DFT results

formula & space group & method & static k value & measured \\
\hline
ZrNBr & R-3m & r2SCAN+D4 & 11.4 & - \\
PbFCl-type SrIF & - & r2SCAN meta-GGA & 6.9 & - \\
PTeI & R3m & HSE06+D3 & 53.7 & - \\
CaSO$_4$ & P6$_2$22, no. 180 & r2SCAN meta-GGA & 6.0 & CaSO4 (anhydrite, Cmcm): static permittivity 6.09 (60 Hz, 250 mesh powder in liquid, powder in dielectric liquid) \\
BeB2Se4 & Pc & r2SCAN meta-GGA & 8.1 & - \\
elpasolite Rb$_2$NaGaF$_6$ & - & r2SCAN meta-GGA & 5.9 & - \\
Mg$_2$VN$_3$ & Cc, no. 9 & r2SCAN meta-GGA & 14.5 & - \\
Zr$_2$TiGeO$_8$ & Cmm2, no. 35 & r2SCAN meta-GGA & 105.3 & - \\
OsAsP & Pmn2$_1$, no. 31 & r2SCAN meta-GGA & 28.4 & - \\
ZnBe$_3$Te$_4$ & P$\bar{4}$3m, no. 215 & r2SCAN meta-GGA & 8.8 & - \\
tetragonal double perovskite Ba$_2$YTaO$_6$ & - & r2SCAN meta-GGA & 35.8 & BaY0.5Ta0.5O3 (alloy, Fm-3m): static permittivity 33 (ceramic, microwave frequency) \\
MgGa$_2$Te$_4$ & I$\bar{4}$, no. 82 & r2SCAN+rVV10 & 10.3 & - \\